DFT results

Task: estimate the r2SCAN+U with independent particles and r2SCAN+U's gap, where absorption reaches 1 per μm result for tetragonal Cu1 Lu2 O4 (space group I4/mmm) (remark: by direct transitions alone, 0.89 eV above the indirect gap).
Answer: absorption onset (α = 1 μm⁻¹) 1.98 eV

Task: estimate the r2SCAN with independent particles and HSE06's gap, where absorption reaches 1 per μm result for hexagonal Al1 Cr1 La3 S7 (space group P63) (remark: by direct transitions alone, 0.02 eV above the indirect gap).
Answer: absorption onset (α = 1 μm⁻¹) 1.72 eV

Q: What does r2SCAN+U with independent particles and r2SCAN+U's gap, where absorption reaches 1 per μm give for CrVO4 (space group Pnc2) (remark: by direct transitions alone, 0.28 eV above the indirect gap)?
A: The absorption onset (α = 1 μm⁻¹) is 1.13 eV.

Task: estimate the r2SCAN with independent particles and HSE06's gap, where absorption reaches 1 per μm result for trigonal As1 Br1 Ga1 H1 (space group P3m1).
Answer: absorption onset (α = 1 μm⁻¹) 2.06 eV